Calculated properties

PET-OMat-S+D3(BJ) (machine-learned potential) predicts that Bi4AsTeSe3Br (Cm) has a bulk modulus of 28 GPa.